Computed values

When the gas-phase dissociation RhI(CO)3 → Rh(CO)3 + I is calculated with ωB97M-V//ωB97X-D3(BJ) (remark: not checked against measurements), the bond dissociation energy at 0 K is 2.67 eV.

We ran PBEsol ΔSCF on r2SCAN+rVV10 geometries on a Ga atom (in C4H10Ga; bonded to 2 C, and to 4 Mo of the surface) of reacted GaEt3 (split into C4H10Ga (on Mo) and C2H5 (on Mo)) on bare Mo(110) (coverage 0.89 per nm²) (remark: its lab check passed, but had no case like this; its calibration, in a metal, may not carry over; other products may be lower) and found that its Ga 2p3/2 core-electron binding energy (CEBE) from E_F on a scale anchored to one measured line is 1116.00 eV.

When gaseous SiCl3(OH)⁺ (doublet, cation of: trichloro(hydroxy)silane) is calculated with ωB97X-D3(BJ), the most positive spin population of an individual chlorine atom from Hirshfeld analysis is 0.49 and the unpaired spin population on the hydroxyl ligand from Hirshfeld analysis is 0.00.

When a pair of substitutional Ru and P atoms on the Cu sublattice of Cu (space group Fm-3m) (supercell, N_sites = 108) is calculated with RPBE on rescaled r2SCAN geometries (remark: the same calculation in r2SCAN missed its lab check on indium's pairs in Cu and Ag), the E_bind for the most energetically favourable geometry found (positive if bound) is 0.379 eV.

We ran r2SCAN+rVV10 on In adatom on free-standing single-layer 1H-MoS2 with a 21.8° tilt boundary of 5- and 7-fold rings containing S-S bonds (adatom at its binding site) (remark: this method missed its lab check) and found that its distance from the sheet's mid-plane is 3.76 angstrom.

When an originally bare a-InGaZnO4 slab with 12.0 S atoms/nm² substituted on O sites (1.16 nm² slab cell) is calculated with r2SCAN+rVV10 (remark: a rebuilt layer, which a real surface needn't reach; from a provisional projection; one patch of a glass that a learned potential made; the slab may be too thin), the mean S-Ga ICOHP (added S bonded to 1 Ga, 1 In and 2 Zn, with at least one of those over 0.6 Å above it) is -4.83 eV, the mean S-Ga bond order ICOBI (added S bonded to 1 Ga, 1 In and 2 Zn, with at least one of those over 0.6 Å above it) is 0.67, the mean S-In ICOHP (added S bonded to 1 Ga, 1 In and 2 Zn, with at least one of those over 0.6 Å above it) is -2.79 eV, the mean S-In bond order ICOBI (added S bonded to 1 Ga, 1 In and 2 Zn, with at least one of those over 0.6 Å above it) is 0.41, the mean S-Zn ICOHP (added S bonded to 1 Ga, 1 In and 2 Zn, with at least one of those over 0.6 Å above it) is -1.76 eV and the mean S-Zn bond order ICOBI (added S bonded to 1 Ga, 1 In and 2 Zn, with at least one of those over 0.6 Å above it) is 0.28.

When Fe on Al's site in α-Al2O3 (space group R-3c) (charge 0, spin 5/2, about C3 symmetry, nucleus: Al with 6 O at 1.85 to 1.97 Å, 2.82 Å from the atom with the most spin, mean of 3 alike) is calculated with PBEsol on HSE06 geometries, the ²⁷Al quadrupolar coupling constant is 1.82 MHz and the Voronoi atomic spin population ρ is 0.001 electrons.

We ran DD-r2SCAN on the complex formed by a B-on-Ge substitution and a Si vacancy in zinc-blende SiGe (ordered alloy, total magnetic moment 2 μB for q = -1 and 1 μB for q = -2) (remark: the spin is unsure; the pair isn't bound at some charges; such values missed their lab check) and found that its luminescence band width at 0 K for capture of a hole by the defect with charge -2 is 0.11 eV.

When EtSH adsorbed on Si(111), with one Cl on each top Si atom (molecularly adsorbed at 0.87 per nm²) is calculated with r2SCAN+rVV10 (remark: not checked against measurements), the E_slab+ads − E_slab − E_ads,free is -0.26 eV.

When layered hexagonal (held flat) Al0.83Sc0.17N with In on 12.5% of the cation sites (stress-free, one quasi-random Al34Sc8In6N48 cell) is calculated with r2SCAN+rVV10 (remark: not checked against measurements), the relative energy with respect to the wurtzite phase is 193.6 meV per formula unit.

We ran harmonic transition-state theory on optB88-vdW//rev-vdW-DF2 on the reaction PH3* → PH2* + H* on Si-terminated PtSi(011) (axes b < a < c) (remark: the same calculation in rev-vdW-DF2 missed its lab check on barriers) and found that its log10 of the forward rate coefficient in s⁻¹ at 200 °C is 9.3, its log10 of the forward rate coefficient in s⁻¹ at 300 °C is 9.9, its log10 of the forward rate coefficient in s⁻¹ at 400 °C is 10.3, its log10(k_rev/s⁻¹) at 300 °C, per site at unit coverages is 1.4 and its log10 of the reaction probability per gas-surface collision at 300 °C is -0.2.

When a C atom (in C9H17N2Zr; bonded to H, 2 C and Zr; one of 5 alike) of reacted ZrCp(NMe2)3 (split into C9H17N2Zr (on Ir) and C2H6N (on Ir)) on pristine Ir(111) (surface coverage 0.98 nm⁻²) is calculated with r2SCAN ΔSCF on r2SCAN+rVV10 geometries (remark: not checked against measurements; other products may be lower), the initial-state part of the C 1s shift (relative to C bonded to H, 2 C and Zr in gaseous ZrCp(NMe2)3, after adding the adsorbate-free surface's work function) is 2.07 eV.

We ran TASK on r2SCAN geometries on GaAs (F-43m) with a substitutional oxygen concentration of 1.4×10²¹ cm⁻³ (6.25% of the arsenic sublattice) (periodic neutral impurities, r2SCAN lattice of the undoped host, spin-orbit coupling neglected) (remark: not checked against measurements; its carriers are neither clearly free nor bound) and found that its conduction band energy at the L point with respect to the CBM in the pristine host is 0.340 eV.

When a P-on-Ca substitution in alpha-CaF2 is calculated with r²SCAN (remark: this charge state isn't settled), the Q_Bader(P), q = +3 is 4.04 e, the Q_Bader(P), q = +1 is 2.32 e, the Q_Bader(P), q = 0 is 1.59 e, the Q_Bader(P), q = -1 is 0.69 e, the Q_Bader(P), q = -2 is 0.07 e and the Q_Bader(P), q = -3 is -0.69 e.

When the reaction O-Zr(C5H5)(NMe2)2* + NH3 → O-Zr(C5H5)(NH2)(NMe2)* + HNMe2 (co-reactant's ligand exchange; following O-H* + ZrCp(NMe2)3 → O-Zr(C5H5)(NMe2)2* + HNMe2; the grafted Zr is bonded to one O of the surface) on α-cristobalite SiO2(101) with 4.9 single silanols per nm² (1.63 nm² cell) is calculated with r2SCAN+rVV10 (remark: not checked against measurements), the ΔE_ads before reaction (negative if bound) is -0.70 eV and the reaction energy ΔE, separated reactants → separated products, at the most favorable site found is 0.12 eV.

We ran RPBE//rev-vdW-DF2 on Ru(tmm)(CO)3 adsorbed on Ru(0001) precovered with 7.5 NH per nm² (1.59 nm² cell, tmm: trimethylenemethane) (remark: the same calculation in rev-vdW-DF2 missed its lab check on clean surfaces) and found that its chemisorption or physisorption energy (negative if bound) is 0.32 eV.

We ran DD-RSH-CAM on C on Se's site in 2H-WSe2 (space group P63/mmc) and found that its zero-phonon transition energy for hole capture by the q = -1 defect is 0.84 eV, its relaxation energy for hole capture in charge state -1 is 0.07 eV, its emission peak energy for radiative hole capture in charge state -1 is 0.76 eV and its luminescence band width at 300 K for capture of a hole by the defect with charge -1 is 0.15 eV.

We ran r2SCAN+rVV10 on an inhibitor layer of pyridine (bound by pyridine → C5H4N* + ½ H2) on bare W(110) surface (lateral cell area 1.48 nm², 0.7 molecules per square nanometre) and found that its mean carbon-tungsten bond length to the surface is 2.40 angstrom, its mean nitrogen-tungsten bond length to the surface is 2.05 angstrom, its average total Bader charge of the largest chemisorbed fragment of a molecule is -1.41 e and its Δμ per cell vs. the uninhibited surface (positive for positive end outward) is 0.34 e Å.

When the reaction Ni(tmeda)Cl2* + SiI3* → Ni(tmeda)Cl* + SiClI3* on Ni/Si-terminated NiSi(111) (tmeda: tetramethylethylenediamine) is calculated with harmonic transition-state theory on RPBE//rev-vdW-DF2 (remark: the path may rise further; only an estimate, as no saddle converged), the 200 °C forward rate constant per site at unit coverages, log10(k/s⁻¹) is 3.6, the 300 °C forward rate constant per site at unit coverages, log10(k/s⁻¹) is 5.0, the 400 °C forward rate constant per site at unit coverages, log10(k/s⁻¹) is 6.0 and the log10(k_rev/s⁻¹) at 300 °C, per site at unit coverages is 3.5.

We ran ωB97X-D3(BJ) on the gas-phase proton-transfer reaction SiH2Cl2 + CH3CH(CH3)OH → SiH2ClOCH(CH3)2 + HCl and found that its Si–Cl bond distance (reacting bond, first reactant) is 2.04 angstrom, its BO_Mayer(Si–Cl) of the reacting bond in reactant 1 is 1.18, its Hirshfeld charge of Si in the first reactant is 0.35 e, its second reactant's reacting H–O bond length is 0.96 angstrom and its Mayer bond order of the reacting H-O bond in the second reactant is 0.98.

When a surface Al atom (bonded to 6 Ru and 4 Al, and to Br of the adsorbate; 0.1 Å below the adsorbate-free surface's top heavy atom) beside reacted HBr (split into Br (on Al and Ru) and H (on Ru)) on clean RuAl(110) surface (surface coverage 1.00 nm⁻²) is calculated with r2SCAN+rVV10 (remark: other products may be lower), the distance from Al to its nearest bonded Ru neighbour is 2.52 angstrom, the distance from Al to its farthest bonded Ru neighbor is 2.62 angstrom, the length of the shortest aluminum–aluminum bond is 2.91 angstrom, the maximum bond distance r_max(Al–Al) is 2.97 angstrom and the surface–adsorbate Al–Br bond length is 2.72 angstrom.

We ran r2SCAN+rVV10 on the 10-cation-layer rutile (P42/mnm) TiO2(001) slab in vacuum (2×2 surface unit cell, area 84 Å², H2O adsorbed on both sides, 8 on each) (remark: not checked against measurements; these methods wrongly put other TiO2 phases below rutile) and found that its 0 K formation energy E_f relative to bulk rutile (P42/mnm) and H2O(g) is -81.5 meV per cation.

We ran PBE0-D3(BJ) on gaseous ZnCl(acac) (acac: acetylacetonato) and found that its d_Zn-Cl (central atom-ligand bond) is 2.101 angstrom, its d_Zn-O (central atom-ligand bond) is 1.911 angstrom, its IAO net atomic charge on the central zinc atom is 1.45 e and its Q_Bader of the central Zn is 1.26 e.

We ran GGA-PBEsol on interstitial K in HfO2 (space group Pca21) (in the lowest form on its migration path) (remark: a rival form or path lies close; not checked against measurements) and found that its Ω_rel for q = +1 with E_F at the valence-band maximum is 17.4 Å3 and its relaxation volume ΔV_rel of the +1 charge state, Fermi energy at the conduction band edge is 19.2 Å3.